crystal  space group  theory  remark  electronic band gap at the HSE06 level [eV]
Mn2SiO4  I-42d  HSE06  -  3.92
Cl6 Cu1 W1  R3  HSE06  -  1.01
Ca2 Co1 Fe1 O6  P2₁/c  HSE06  -  0.57
Mn1 O3 Tc1  R3c  HSE06  -  2.47
KBaCo2O4  I-4  HSE06  -  2.25
barium monoferrite (BaFe₂O₄)  Ima2  HSE06  -  4.62
Cu1 I1 O6 Sr1  R3  HSE06  -  2.19
Eu1 O6 Sr1 Zr2  R32  HSE06  -  1.92
Ba2 Fe1 O6 Ru1  Fm-3m  HSE06  -  2.31
Fe2 Mn5 S8  P-42m  HSE06  -  1.28
Fe5 O8 Zn1  F-43m  HSE06  -  0.64
Fe1 Mn1 O6 Sm2  P2₁/c  HSE06  4f levels left out  2.07